{"compound": "ZrSi2", "space_group": "Cmcm", "system": "interstitial C, most stable site, C next to 3 Si and 2 Zr", "method": "r²SCAN", "shortest C-Si distance [Å]": 1.85, "shortest C-Zr distance [Å]": 2.17, "distance of C from the nearest ideal Si site [Å]": 1.82}
{"compound": "NiSi", "space_group": "Pnma", "system": "complex of substitutional Pt_Ni with off-centre C_Ni, MnP type structure, 96-site supercell, 3.28 Å apart, on lattice sites 2.65 Å apart, sharing 1 host neighbour, C beside 4 Si and 1 Ni", "method": "r²SCAN", "shortest C-Si distance [Å]": 1.89, "displacement of C off the lattice site [Å]": 0.94}